Computed values

[r2SCAN+rVV10] C6H16I2N2Pd (C2/c): electron mass (at 12° from [101]) = 0.82 m_e, electron mass (along b) = 1.2 m_e, electron mass (at 4° from [10−1]) = 12 m_e
[r2SCAN] RbAgPtF6 (P312): electron mass (in the ab plane) = 9.4 m_e, electron mass (along c) = 11 m_e
[r2SCAN+U] Mo2 O13 P3 (P-1): electron mass (along a) = 2.6 m_e, electron mass (at 7° from c) = 21 m_e
[r2SCAN+U+rVV10] MnGa2Br8 (C2/m): electron mass (at 2° from the normal to the bc plane) = 0.38 m_e, electron mass (along b) = 0.55 m_e, electron mass (at 2° from c) = 0.80 m_e
[r2SCAN+rVV10] Rb5KI6 (C2/m): electron mass (along c) = 0.34 m_e, electron mass (normal to the bc plane) = 0.34 m_e, electron mass (along b) = 0.35 m_e
[r2SCAN] Cd1 Cl1 F2 K1 (P4/mmm): electron mass (in the ab plane) = 0.47 m_e, electron mass (along c) = 0.33 m_e
[r2SCAN+rVV10] Br2 H2 I2 Zr1 (C2/m): electron mass (along b) = 0.27 m_e, electron mass (along a) = 4.4 m_e
[r2SCAN+rVV10] As2 Ba3 S8 (R-3m): electron mass (in the ab plane) = 0.25 m_e, electron mass (along c) = 0.53 m_e
[r2SCAN+rVV10] C20H36N4O4P2S4 (P-1): electron mass (along [110]) = 0.64 m_e, electron mass (at 4° from [1−10]) = 2.1 m_e
[r2SCAN] N2 S3 Y4 (C2/m): electron mass (along b) = 0.47 m_e, electron mass (at 6° from a) = 2.2 m_e, electron mass (at 6° from the normal to the ab plane) = 8.1 m_e
[r2SCAN+U] Hf1 Mn1 O8 Sb2 (Cmmm): electron mass (along a) = 0.32 m_e, electron mass (along c) = 0.33 m_e, electron mass (along b) = 0.56 m_e
[r2SCAN+rVV10] Cs1 Cu3 S2 (P-3m1): electron mass (in the ab plane) = 0.39 m_e, electron mass (along c) = 0.67 m_e
[r2SCAN+rVV10] Ga2 I4 In1 Tl1 (P2/m): electron mass (at 5° from the normal to the ab plane) = 0.28 m_e, electron mass (across that direction) = 0.31 m_e
[r2SCAN+U] ordered W0.5Mo0.5F3 (R-3): electron mass (in the ab plane) = 1.6 m_e, electron mass (along c) = 1.3 m_e
[r2SCAN+U+rVV10] Br6 K2 Mn1 Sn1 (R-3): electron mass (in the ab plane) = 0.87 m_e, electron mass (along c) = 0.86 m_e
[r2SCAN] Ba1 O5 Zr2 (C2/m): electron mass (along b) = 0.80 m_e, electron mass (at 21° from the normal to the bc plane) = 1.4 m_e, electron mass (at 21° from c) = 2.5 m_e